| crystal | case | functional | remark | Et − Ev (+1/-1), Al₀.₂₅Ga₀.₇₅N [eV] |
|---|---|---|---|---|
| N-Ga2Al dangling bond near the polar Al₀.₂₅Ga₀.₇₅N/Si₃N₄ interfaces | 1.0 Å deep in Al₀.₂₅Ga₀.₇₅N, interface 2, N-face (0001̄) Al₀.₂₅Ga₀.₇₅N/Si₃N₄ | HISS | one site in one model; the defect moves or rebonds away from this site; the same calculation in HSE06 failed its lab check on Si and SiC | 1.94 |